DFT results

La1 Lu1 O3 [#156] by MACE-MPA-0 (machine-learned potential) => volume 14.7 Å³ per atom